Simulation summary

Crystal, Symmetry, Functional, Formation energy [eV per atom]
TcKH2F8, P-1, r2SCAN+rVV10, -2.3
YLa2K3O6, C2/m, r2SCAN, -2.9
C10H12Cl4MnN2, P-1, r2SCAN+rVV10, -0.3
AcGeBO5, P3121, r2SCAN, -2.8